Simulation summary

crystal & system & theory & remark & result \\
\hline
amorphous SiO$_2$ surface with 1.4 free OH/nm² & etch step (*O)2SiF2 + HF(g) + HF(g) → (*O)SiF3 + *OH + HF(g) (HF breaking the Si-O back bond, with a second HF as the proton's relay; once the site has reacted with 1 HF), cleavage of the 1.60 Å bond of the Si initially coordinated by F at 1.58 and 1.58 Å and O at 1.59 and 1.60 Å, cell area 1.45 nm² & HSE06-D3(BJ)//r2SCAN+rVV10 with a CCSD(T) cluster correction & not checked against measurements; a better way to the gas may need less; one patch of a glass that a learned potential made; one site of one small amorphous model; the surface is metastable, as it has a lower form & E$_{des}$ of the gaseous product 0.44 eV \\
hydroxylated monoclinic HfO$_2$($\bar{1}$11) with 2.3×10¹⁴ cm⁻² terminal and 2.3×10¹⁴ cm⁻² bridging OH groups & reaction O-H* + Ir(acac)3 → O-Ir(acac)2* + Hacac (first ligand exchange), slab model with a 1.31 nm² lateral cell & rev-vdW-DF2//r2SCAN+rVV10 & not checked against measurements & energy required to desorb the gaseous product 1.63 eV \\
otherwise bare Si(001)-2×1 surface with rebonded SB-type steps & reaction Cl* + H* → HCl(g) (recombinative desorption) at the two atoms of the upper terrace's last dimer (Si-Cl and Si-H), slab model with a 4.73 nm² lateral cell & rev-vdW-DF2//r2SCAN+rVV10 & not checked against measurements; a structure isn't fully relaxed; its electronic state is in doubt; other bonds change too; the steps were kept buckled, though a level form with spins is lower in some methods & energy required to desorb the gaseous product 0.07 eV \\
Si(001)-(2×1):Cl & reaction Si2H6(g) + Cl* → SiH3* + SiH3Cl(g) (exchange with a surface group; the two bonds swap partners) at a surface Ge atom next to Ge, slab model with a 2.36 nm² lateral cell & RPBE//r2SCAN+rVV10 & not checked against measurements; includes a rearrangement after desorption & energy required to desorb the gaseous product -1.18 eV \\
bare beta-Si$_3$N$_4$(0001) & etch step *NH2 + *NH → *N + NH3(g) (NH3 forming from NH2 and a neighbouring NH; once the site has reacted with 3 HCl), periodic surface cell, 1.50 nm² in area & RPBE//r2SCAN+rVV10 & not checked against measurements; the surface is metastable, as it has a lower form & E$_{des}$(product) 1.07 eV \\
Mo(110) with 3.6 Cl per nm² on its terrace & etch step *MoOCl2 + *Cl → MoOCl3(g) (the Mo is an adatom, and takes Cl from the terrace), 1.12 nm² cell & rev-vdW-DF2//r2SCAN+rVV10 & not checked against measurements; a structure isn't fully relaxed; the open-shell product is less sure & desorption energy of the gaseous product from its lowest adsorbed form found 5.19 eV \\
hydroxylated monoclinic ZrO2(001), with 7.5 bridging OH per nm² & etch step *Zr + *OH + HCl(g) → *Zr-Cl + H2O(g) (HCl turning OH into H2O), 1.07 nm² cell & HSE06-D3(BJ)//r2SCAN+rVV10 & not checked against measurements; a better way to the gas may need less & E$_{des}$ of the gaseous product 1.07 eV \\
amorphous Ta2O5 with 4.7 OH per nm² & etch step *Ta + *OH + HF(g) → *Ta-F + H2O(g) (HF turning OH into H2O), at a site with one Ta that starts bonded to O at 1.88, O at 1.93, O at 1.98, O at 2.01, O at 2.02 and O at 2.14 Å, 1.27 nm² cell & r2SCAN+rVV10 & not checked against measurements; a better way to the gas may need less; one patch of a glass that a learned potential made; the surface is metastable, as it has a lower form & E$_{des}$ of the gaseous product 1.32 eV \\
hydrogen-passivated germanium (001) 2×1 surface at −3.0% strain parallel to the surface & reaction H* + H* → H2(g) (recombinative desorption; both atoms leave one Ge atom) with both atoms from the first of two neighbouring top atoms that aren't dimerised (GeH-H and GeH-H), slab model with a 2.41 nm² lateral cell & r2SCAN+rVV10 & not checked against measurements; includes a rearrangement after desorption & energy required to desorb the gaseous product -0.20 eV \\
H-covered AlN(000-1) & reaction Ga(CH3)3(g) + H* → Ga(CH3)2* + CH4(g) (exchange with a surface group; the molecule's C atom bonds to the surface group's H atom, and the rest of the molecule stays on the surface) at a surface N atom, H on three top atoms in four, 1.00 nm² cell & ωB97M-V//r2SCAN+rVV10 & not checked against measurements; includes a rearrangement after desorption & energy required to desorb the gaseous product -0.07 eV \\
Nb(110) at a terrace loading of 3.3 F/nm² & etch step *NbF3 + *F → NbF4(g) (the Nb is an adatom, and takes F from the terrace), periodic surface cell, 1.23 nm² in area & RPBE//r2SCAN+rVV10 & not checked against measurements; the open-shell product is less sure & desorption energy of the gaseous product from its lowest adsorbed form found 2.06 eV \\